PBE0-D3(BJ) predicts that gaseous TiHI3 has a d_Ti-H (central atom-ligand bond) of 1.658 Å, a d_Ti-I (central atom-ligand bond) of 2.525 Å, a partial charge on the central Ti from IAO population analysis of 0.93 e and a q_Bader(Ti), central atom of 1.74 e.

ωB97X-D3(BJ) predicts that the gas-phase formation of TiHBr3 and BH2Br from TiBr4 and BH3 via ligand exchange has a Ti–H internuclear separation for the new bond in the first-listed product of 1.65 Å, a MBO(Ti–H) for the new bond in the first product of 0.97, a Hirshfeld charge of Ti in the first product of 0.34 e, a length of the newly formed B–Br bond in the second product of 1.89 Å, a MBO of the newly formed B–Br bond in product 2 of 1.34 and a B Hirshfeld charge (product 2) of 0.15 e.

ωB97X-D3(BJ) predicts that gaseous TiH (name: titanium monohydride) has a Ti-H internuclear distance of 1.775 Å.

ωB97X-D3(BJ) predicts that gaseous TiHF (name: fluorohydridotitanium) has a Ti-H internuclear distance of 1.764 Å, a Ti-F internuclear distance of 1.804 Å and a fluorine–titanium–hydrogen angle of 128 °.

PBE0-D3(BJ) predicts that gaseous TiH(NMe2)3 has a d_Ti-H (central atom-ligand bond) of 1.736 Å, a d_Ti-N (central atom-ligand bond) of 1.880 Å, a partial charge on the central Ti from IAO population analysis of 1.22 e and a q_Bader(Ti), central atom of 2.03 e.